Calculated properties

CuLaBaTe₃ in Pnma, (001)-oriented surface, outermost layer Ba, subsurface Te, from the bulk band edges by HSE06 hybrid DFT => electron affinity χ 2.17 eV
ZnErCsSe₃ in Cmcm, point defect Al_Zn, in the growth regime where the defect forms most readily by r2SCAN+rVV10 with HSE06 band edges (remark: further charges may be stable) => midgap formation energy 0.03 eV